Simulation summary

2L WS$_{2}$ (R-type, AbA BcB → AbA CaC sliding), at 4 GPa vertical pressure, sites listed from the bottom up, capitals for anions by rev-vdW-DF2 (remark: not checked against measurements) => lattice constant (fixed at the lone layer's) 3.170 Å, change in the electrostatic potential step (vacuum above minus below) 226.8 mV, switchable 2D polarization (half the magnitude of the change in the vertical dipole per area) 1.004 pC/m, 2D elastic constant C11 of one layer 150.3 N/m, 2D elastic constant C12 of one layer 31.2 N/m
Mo(110)-(2×1)-O (θ = 1/2, 3-fold hollow sites), C atom (bonded to 2 O and C) of intact adsorbed CF3COOH, at a coverage of 0.89/nm² by RPBE ΔSCF on r2SCAN+rVV10 geometries (remark: not checked against measurements; at best metastable, as a reacted form is lower) => core-level C 1s binding-energy shift (relative to C bonded to 2 O and C in gaseous CF3COOH, after adding the adsorbate-free surface's work function) -3.75 eV
initially clean wurtzite-structure ZnO(10$\bar{1}$0) after S-for-O substitution at 6.0 nm⁻², surface unit cell of 1.34 nm² by r2SCAN+rVV10 => number of broken back bonds in the cell 0.0
cubic gallium arsenide, $\mathrm{Ti_{i}}$ center, at the lowest point of the migration energy curve by r2SCAN (remark: this method missed its lab check) => lowest principal value of the elastic dipole (positive if it expands the crystal) (charge +2, Fermi level at the valence band top) 7.1 eV, middle principal value of the elastic dipole (positive if it expands the crystal) (charge +2, Fermi level at the valence band top) 7.1 eV, highest principal value of the elastic dipole (positive if it expands the crystal) (charge +2, Fermi level at the valence band top) 8.0 eV